DFT results

## Pca2_1 ZrO₂ (101) slab in vacuum (6 cation layers), c-axis polarization, per 37 Å² cell: 1 extra OH⁻ on the positive side, 1 extra H⁺ on the negative side
r2SCAN+rVV10 results
remark: not checked against measurements
surface stress f along the 5.06 Å cell axis (f > 0 for tension): 0.54 N/m
diagonal component of the surface stress tensor perpendicular to the 5.06 Å lattice vector (tension taken as positive): 5.00 N/m
absolute shear surface stress along the 5.06 Å lattice vector: 1.37 N/m

## a free-standing (110) film of 8 cation layers cut from tetragonal (P42/nmc) Hf0.5Zr0.5O2, indexed on a 3.6 × 3.6 × 5.2 Å cell, Hf and Zr in alternate planes, with 2 H2O taken up on each face per 26 Å² cell
r2SCAN+rVV10 results
remark: not checked against measurements; it may have no barrier to the lower form; only metastable
surface stress f along the 5.06 Å cell axis (f > 0 for tension): -0.83 N/m
diagonal component of the surface stress tensor perpendicular to the 5.06 Å lattice vector (tension taken as positive): 0.27 N/m
absolute shear surface stress along the 5.06 Å lattice vector: 0.01 N/m